Simulation summary

Calculations on one NH3 molecule in amorphous GeO2 (at one cell's bottleneck, in a ring of 9 Ge and 9 O atoms, centred 2.01 Å from the nearest atom of the undisturbed glass, closest contact H to O 2.07 Å) with r2SCAN+rVV10 (remark: a learned potential made the glass; a lower path may be missing) yield a length of the hop over the barrier of 1.7 Å, a largest net move of an atom of the glass in the hop over the barrier of 0.7 Å, a barrier of that single hop from its shallower side (at coarser settings) of 0.05 eV and a barrier of that single hop from its deeper side (at coarser settings) of 0.78 eV.
Calculations on the band of the C-C stretch of CH bonded to two C (mixed with the Si-C stretch of C bonded to two C and Si; bend of CH bonded to two C; the 3rd highest in wavenumber of 3 such; one mode per cell) at the reacting site after the step O-H* + SiPh(OMe)3 → O-SiPh(OMe)2* + MeOH on OH-terminated α-Al2O3(0001) with 15.3 bridging OH nm⁻² (1.4 nm² cell) with r2SCAN+rVV10 (remark: such values missed their lab check in r2SCAN+rVV10; the product may have lower forms) yield a harmonic wavenumber of 1141 cm-1 and a harmonic wavenumber with D in place of H of 1082 cm-1.
With r2SCAN molecular dynamics, we obtain for the Al knock-on in AlSb in F-43m (bonded to 4 Sb, 144-atom cell at 0 K, kicked along [-1 -0.72 0.65], 11° from pointing at a bonded neighbour, on a line that passes 0.5 Å from the Sb atom 2.6 Å ahead, one trajectory after a recoil of 18.8 eV) a potential energy over the perfect crystal's (at 37.23 fs) of 8.62 eV, a potential energy over the perfect crystal's (at 53.48 fs) of 4.84 eV, a potential energy over the perfect crystal's (at 80.61 fs) of 7.84 eV, a potential energy over the perfect crystal's (at 119.95 fs) of 11.02 eV, a potential energy over the perfect crystal's (at 182.78 fs) of 13.70 eV and a potential energy over the perfect crystal's (at 273.4 fs) of 13.75 eV.
Calculations on polar orthorhombic (Pca21) Hf0.5Zr0.5O2 with Al on 6.25% of the cation sites and Ta on 6.25% of the cation sites (clamped to the polar phase's (001) plane at 0% biaxial strain, in its own lowest orientation, one quasi-random Hf14Zr14Al2Ta2O64 cell) with LDA (remark: not checked against measurements) yield a shortest edge of the pseudocubic cell of 4.958 Å, a middle edge of the pseudocubic cell of 4.990 Å and a longest edge of the pseudocubic cell of 5.193 Å.
With r²SCAN, we obtain for non-polar orthorhombic (Pbcn) HfO2 with Gd on 6.25% of the cation sites and F on 3.12% of the anion sites (stress-free, one quasi-random Hf30Gd2O62F2 cell) (remark: not checked against measurements) an energy relative to the polar Pca21 phase of 33.3 meV per formula unit.
Calculations on a Zr-on-Mg substitution in MgAl2O4 spinel with r2SCAN with HSE06 band edges (remark: such peaks were too low in GaN) yield an emission peak if radiative (hole capture at charge +1) of 4.11 eV.
Calculations on an O atom (of a hydroxyl; neighbours Ga at 1.89 Å (which has 4 O), Zn at 2.09 Å (4 O), Zn at 2.45 Å (5 O); H at 0.990 Å; 0.99 Å from the defect) at interstitial H (charge -1; as a hydroxyl; nearest metals Ga at 2.2 Å, Ga at 2.2 Å, Zn at 2.4 Å, Ga at 2.9 Å and Ga at 3.1 Å) in amorphous Ga-Zn-O with Ga:Zn = 2:1 with r2SCAN ΔSCF (remark: a learned potential made the glass; metals trap two of the electrons; without the cell's charged background, about 0.2 eV higher per unit of positive charge) yield a core-level O 1s binding-energy shift (relative to its element's mean in the defect-free film) of 0.86 eV.
With HISS, we obtain for the Cu interstitial paired with a Sc-on-Hf substitution in monoclinic HfO2 (net spin 0 μB at charge 0 and 1 μB at charge -1, in a metastable form at charge 0) (remark: one charge is never the lowest (negative U); from an extrapolated curve; such barriers missed their lab check, and real ones can be far lower) a classical capture barrier from the configuration-coordinate curves (electron capture at charge 0) of 0.07 eV and a Marcus capture barrier (electron capture at charge 0) of 0.07 eV.
With GGA-PBEsol, we obtain for the band of the bend of OH bonded to Hf and Si (one mode per cell) at the reacting site before the step O-HfCl3* + Me2NNH2 → O-HfCl2(NHNMe2)* + HCl (earlier: HfCl4 binds at O-H and loses Cl as HCl) on α-cristobalite SiO2(101) with 4.9 single silanols per nm² (1.6 nm² cell) (remark: not checked against measurements) an infrared intensity (per cell, field normal to the surface) of 120 km/mol.
With r2SCAN+rVV10 + spin-orbit coupling, we obtain for Ti adsorbed on free-standing single-layer 2H-MoS2 with 2% biaxial compressive strain (remark: such values missed their lab check) a transition level above valence band (+2/+1) of -0.01 eV, a transition level below conduction band (+2/+1) of 1.93 eV and a transition level relative to the vacuum level (+2/+1) of -6.04 eV.
Calculations on a 4-atom Ti cluster on β-Si3N4(10-10) with 4.5 NH2 and 4.5 NH per nm² (lowest form found, unreacted with the surface) with r2SCAN+rVV10 (remark: this method missed its lab check; rests on an intact structure that is metastable against reacting with the surface) yield an energy per atom relative to the bulk metal of 2.06 eV, a binding energy per atom against free atoms (positive if bound) of 2.81 eV and an energy to split into adsorbed clusters of 2 and 2 atoms of 3.49 eV.
With r²SCAN, we obtain for an ordered alloy with Co substituting for 1 of 8 Ti atoms in TiN in Fm-3m (neutral Ti7CoN8 cell of symmetry Fm-3m, in tension along [100], other stresses relaxed) a strain energy (at 15% tensile strain) of 189.7 meV/atom, a strain energy (at 17.5% tensile strain) of 235.0 meV/atom and a strain energy (at 20% tensile strain) of 279.2 meV/atom.